Simulation summary

Crystal	Space group	Case	Theory	Result
Fe2Ca2N3	#12	-	r2SCAN meta-GGA	density of states within about 0.2 eV of the Fermi energy 0.663 states/eV per atom
Ru6PtPd	Fm-3m	-	DFT (PBEsol)	density of states within about 0.2 eV of the Fermi energy 1.065 states/eV per atom
Al5Cu2NiIr2	#8	-	DFT (PBEsol)	density of states within about 0.2 eV of the Fermi energy 0.400 states/eV per atom
Pb3Ge3Si2	#160	constrained to the Sn3Ge3Si2 lattice	r2SCAN meta-GGA	density of states within about 0.2 eV of the Fermi energy 0.243 states/eV per atom
Co3Al	#221	120-degree spin ordering	WC	density of states within about 0.2 eV of the Fermi energy 1.774 states/eV per atom; mean Fermi speed 1.761 10⁵ m/s; maximum site-projected spin moment 0.055 μ_B; energy relative to the state initialized with parallel spins 54.14 meV per Co atom
Sc4ZrN5	I4/m	-0.5% biaxial strain in the (100) plane	HSE06 hybrid DFT	density of states within about 0.2 eV of the Fermi energy 0.122 states/eV per atom; E_strained − E_unstrained 0.939 meV per atom; mean biaxial stress (tension positive) -2.664 GPa
Ga2CuNi3Hf2	#156	+1.5% [0001] uniaxial strain, lateral dimensions fixed	r2SCAN meta-GGA	density of states within about 0.2 eV of the Fermi energy 0.374 states/eV per atom; E_strained − E_unstrained 2.771 meV per atom; axial stress under uniaxial loading (tensile positive) 4.123 GPa
BiInCuAu3	#156	-	DFT (PBEsol)	density of states within about 0.2 eV of the Fermi energy 0.385 states/eV per atom